Simulation summary

Si nitride Si-N bond cleavage by F⁻ (Si(OH)3-NHSiH3 cluster, water as solvent), with 3 extra explicit water molecules and 1 M etchant, via an associative route | LC-ωPBE-D3(BJ)/SMD//B3LYP-D4 (remark: this method missed its lab check) | free energy of the pre-reaction complex with respect to the isolated reactants at 25 °C: 17.3 kJ mol⁻¹ | free energy of the Si–F bond-forming transition state TS1 relative to the isolated reactants at 25 °C: 48.6 kJ mol⁻¹ | relative free energy ΔG of the adduct IM1 at 25 °C (separated reactants taken as zero): 37.1 kJ mol⁻¹ | ΔG(separated reactants → TS2) at 25 °C (H transfer): 68.7 kJ mol⁻¹ | ΔG of the second intermediate vs. separated reactants (adduct, 25 °C): 65.7 kJ mol⁻¹ | ΔG(INT3, adduct) vs. separated reactants at 25 °C: 44.9 kJ mol⁻¹
otherwise H-covered Si(110), loss peak (mostly the Si-H stretch of SiH bonded to three Si; the higher in wavenumber of 2 such) in the infrared difference spectrum (after less before, reacting groups only, field normal to the surface, 20 cm-1 line width) of the step SiHCl3(g) → SiHCl2* + Cl* (at two bonded surface atoms (bare Si and bare Si)), 1.3 nm² cell | r2SCAN+rVV10 (remark: not checked against measurements; this method's intensities are noisy on Si and Ge, and weak ones by twofold or more; the product may have lower forms) | infrared (IR) absorption intensity lost per simulation cell, as for one line of the same height: 16 km/mol
Mo (Im-3m), W on Mo's site at the top of the slip by 1/2[1-11] on (110) | RPBE on r2SCAN geometries (remark: not checked against measurements) | ΔE_seg (site adjacent to the fault plane, nearest position, negative = segregation favored): 0.047 eV | minimum segregation energy among sites near the fault, negative if attractive: 0.003 eV
diamond-cubic Ge, interstitial sodium atom, +1 charge state, excluding phonon scattering by free carriers | HSE06 (partly with r2SCAN force constants) + T-matrix and Boltzmann transport (remark: the same calculation in r2SCAN missed its lab check on dopants that give free carriers) | lattice contribution to the thermal conductivity at room temperature with 1 × 10¹⁷ defects per cm³: 66.5 W/mK | phononic thermal conductivity at room temperature with 1 × 10¹⁸ defects per cubic centimeter: 66.2 W/mK | kL (300 K, defect conc. 1e19 cm⁻³): 63.9 W/mK | lattice thermal conductivity at room temperature for a defect concentration of 1 × 10²⁰ cm⁻³: 51.7 W/mK | κL at room temperature with 1 × 10²¹ defects/cm³: 31.0 W/mK
gas-phase reaction Si(vinyl)(NMe2)3 → SiH(NMe2)3 + C2H2 | CCSD(T)//PBE0-D3(BJ) (remark: not checked against measurements) | enthalpy of activation at 298 K (one step): 369.9 kJ mol⁻¹
CH3OH adsorbed on Ir(111) precovered with 13.6 F per nm², 1.03 nm² cell | RPBE//rev-vdW-DF2 (remark: the same calculation in rev-vdW-DF2 missed its lab check on clean surfaces) | surface binding energy of the adsorbate, Eb (negative if bound): -0.90 eV | change in E_ads with respect to the pristine surface (positive = less strongly bound): -0.86 eV
siloxane-bridged α-quartz SiO2(0001) with 0.7 HCl/nm² adsorbed on the bare surface, cell area 1.44 nm² | HSE06//r2SCAN+rVV10 (remark: a rebuilt layer, which a real surface needn't reach) | ΔE_vac vs. the unmodified surface (referenced to the potential deep in the slab): -0.13 eV
interstitial O near the interface of amorphous Al2O3 on amorphous InGaZnO4, 0.5 Å into the amorphous InGaZnO4 from interface 1, bonded to 1 O at charge +2, bonded to 2 Ga + 1 Zn at charge -2 | HISS (remark: one site in one model; the same calculation in HSE06 missed its lab check) | ε(+2/+1) − E_VBM, a-InGaZnO4: 1.49 eV | ε(+1/0) − E_VBM, a-InGaZnO4: 1.68 eV
oxidation of the Si–Ge bond in the SiGe cluster model SiH2(OH)-Ge(GeH3)3 by H2O2 in aqueous solution, 3 additional explicit water molecules, 1 M etchant, stepwise oxidation | ωB97M-V/SMD//B3LYP-D4 (remark: this method missed its lab check; in ωB97M-V/SMD it lies below a neighboring minimum, so is no barrier from that side) | G(TS1) − ΣG(isolated reactants) at 25 °C (Si–O bond formation and 2 H transfers): 75.2 kJ mol⁻¹ | Gibbs energy ΔG at 25 °C of transition state 2 (2 hydrogen transfers) referenced to infinitely separated reactants: 72.9 kJ mol⁻¹
layer of CHC adsorbed on the silicon-terminated (021) face of C49-TiSi2 (indexed with a < c < b), A = 1.36 nm² | rev-vdW-DF2 (remark: the surface itself rearranges) | work function at a coverage of 15.5 per nm²: 3.31 eV | mean Bader charge per adsorbate at 15.5 per nm²: -1.63 e
InGaZnO4 (amorphous, low density, 5.24 g/cm³), Zn atom (neighbours O at 1.87, 1.89, 2.09 and 2.12 Å; nearest metal In at 2.93 Å; 2.89 Å from the defect) at interstitial H (charge +1; as a hydroxyl; nearest metals In at 2.8 Å, Zn at 2.9 Å, In at 3.0 Å, Zn at 3.0 Å and In at 3.1 Å) | r2SCAN ΔSCF (remark: not checked against measurements; a learned potential made the glass; includes a lasting rearrangement of the glass; without the cell's charged background, about 0.2 eV higher per unit of positive charge) | XPS chemical shift ΔEb of the Zn 2p level relative to its mean in the defect-free film: 0.14 eV
a-In–Ga–Zn–O with cation ratio In:Ga:Zn = 2:1:2, In atom (bonded to 5 O; 3.73 Å from the defect) at interstitial H (charge -1; as H on metal; nearest metals Zn at 1.8 Å, In at 1.9 Å, Zn at 2.4 Å, In at 3.3 Å and Zn at 3.4 Å) | r2SCAN (remark: such values missed their lab check, which had only other elements; a learned potential made the glass; usually not the lowest form at this charge) | ¹¹⁵In NMR quadrupolar coupling parameter C_Q: 163 MHz | quadrupole asymmetry parameter η: 0.83
Hf0.5Zr0.5O2:Ti (Pca2₁, Ti on 6.25% of cation sites), coherently strained (001) film, 0% biaxial, disorder represented by one Hf15Zr15Ti2O64 quasirandom cell, single ferroelectric domain, 1-axis long, 3-axis parallel to the fluorite-referenced polarization | PBEsol (remark: not checked against measurements) | piezoelectric modulus e33: -1.69 C/m² | piezoelectric modulus e31: -2.30 C/m² | piezoelectric modulus e32: -1.96 C/m² | piezoelectric modulus e15: -0.43 C/m² | piezoelectric modulus e24: 0.73 C/m²
TiN/Al0.67Sc0.33N/TiN stack in short circuit ((0001)-oriented wurtzite film, Ti-terminated (111) electrodes), 8 cation planes thick, ordered alloy with zigzag chains of the rarer cation, rock-salt TiN strained to fit the film, abrupt single-domain model, with 1 N added for each outermost cation at its top interface, polarized away from the top interface, planes counted from the interface that the polarization points away from | r2SCAN+rVV10 (remark: not checked against measurements; the electrode is strained by up to 5.6%; an electrode reconstructed) | layer-projected DOS at the Fermi energy, cation layer 7: 0.0092 per eV per cation | layer-projected DOS at the Fermi energy, cation layer 8: 0.037 per eV per cation
tetragonal P4mm BaTiO3(001) ferroelectric capacitor with Pt(001) electrodes under short-circuit boundary conditions, 17 cation planes thick, ending in TiO2, fcc Pt strained to fit the film, abrupt single-domain model | r2SCAN+rVV10 (remark: not checked against measurements; carriers spilled into the film in r2SCAN+rVV10, so barriers and fields reflect a pinned band edge, not the interface) | electric field in the film perpendicular to the interfaces (positive in the polarisation direction): -1.9 MV/cm
Al2Cl6 on the bare copper (111) surface, molecular adsorption, coverage 1.14 nm⁻² | r2SCAN+rVV10 (remark: partly dissociated, with a bond stretched by over 18%; at best metastable, as a reacted form is lower in r2SCAN+rVV10) | slab deformation energy: 0.12 eV | adsorbate contribution to the deformation energy: 2.84 eV | adsorbate-slab interaction energy, excluding deformation energies: -4.63 eV | dispersion component of the adsorption energy from the nonlocal correlation functional: -0.81 eV
SrIrIn4 (Pmma, orthorhombic), crystal structure from r²SCAN, cell edges b, c, a in order of increasing length | PBEsol | ρλ along the a axis at constant λ: 32.5 ×10⁻¹⁶ Ω m² | b-axis ρ₀λ figure of merit in the constant-mean-free-path approximation: 21.5 ×10⁻¹⁶ Ω m² | ρ₀λ product along c (constant mean free path approximation): 38.3 ×10⁻¹⁶ Ω m² | ρ×λ figure of merit (constant mean free path, from the isotropic average of the conductivity tensor): 29.0 ×10⁻¹⁶ Ω m²
gas-phase reaction Ta(CF3)F4 → TaF4 + CF3 | a collision-limit estimate on CCSD(T)//PBE0-D3(BJ) (remark: not checked against measurements) | log₁₀ of the upper-bound high-pressure-limit rate coefficient in s⁻¹ at 200 °C: -9.6 | log₁₀ of the upper-bound high-pressure-limit rate coefficient in s⁻¹ at 300 °C: -4.6 | log₁₀ of the upper-bound high-pressure-limit rate coefficient in s⁻¹ at 400 °C: -1.2
dissociative ionization of gaseous GeN by electron impact to give Ge + N⁺ + 2 e⁻, parent molecule: germanium mononitride | ωB97M-V//ωB97X-D3(BJ) (remark: not checked against measurements; an atom's spin-orbit lowering may be too small) | thermochemical onset at 0 K: 17.99 eV
TiAl3 (I4/mmm, tetragonal), cobalt diffusing by the vacancy mechanism, replacing aluminum, with an aluminum-site vacancy as its partner | r2SCAN | Bader charge on Co in the most stable configuration: -1.52 e | m_Co, lowest-energy state: 1.52 μB | relaxation volume Ω_rel of the lowest-energy state: -7.1 Å^3 | minimum Co-Al distance in the ground state: 2.61 Å | minimum Co-Ti distance in the ground state: 2.71 Å
wurtzite AlN (P63mc, hexagonal), substitutional arsenic on the aluminum site, charge -1, spin 1/2, about Cs symmetry, nucleus: Al with 4 N at 1.87 to 1.88 Å, 3.2 Å from the atom with the most spin, mean of 2 alike | PBEsol on HSE06 geometries (remark: this charge is never the stable one; the isotropic part lacks core polarization) | isotropic component of the aluminum-27 hyperfine interaction: 7.10 MHz | axial hyperfine coupling constant b of ²⁷Al with A∥ = a + 2b: 0.59 MHz
O–Na pair (neutral atoms, isolated), lowest-energy spin-unrestricted solution found | scalar-relativistic r2SCAN | difference between the numbers of majority- and minority-spin electrons at 0.07 Å: 1 | difference between the numbers of majority- and minority-spin electrons at 0.1 Å: 1 | difference between the numbers of majority- and minority-spin electrons at 0.125 Å: 1 | difference between the numbers of majority- and minority-spin electrons at 0.15 Å: 1 | difference between the numbers of majority- and minority-spin electrons at 0.2 Å: 1 | difference between the numbers of majority- and minority-spin electrons at 0.25 Å: 1
bond cleavage in isolated Rh(CO)(PH3)⁻ giving Rh(PH3)⁻ + CO | ωB97M-V//ωB97X-D3(BJ) (remark: not checked against measurements; unsure, as CCSD(T) disagrees; a ground state's spin is unsure) | D(0 K): 2.47 eV
GaN(0001) (initially 0.75 ML OH + 0.25 ML H2O filling the Ga top sites) with 8.6 Cl atoms per nm² in place of OH, cell area 1.05 nm² | HSE06//r2SCAN+rVV10 (remark: a rebuilt layer, which a real surface needn't reach; the polar slab has an unscreened field; the starting surface has a lower form) | vacuum-referenced VBM of the slab's upper half: -7.85 eV | E_CBM − E_vac for the slab's top half: -3.98 eV